1. Cd2Zn3S4Se (space group R3m, no. 160), neutral Se self-interstitial (Se_i), supercell size: 40 atoms: HSE06+D4 calculated widest gap near the Fermi level 1.773 eV, calculated gap between filled and empty levels 1.773 eV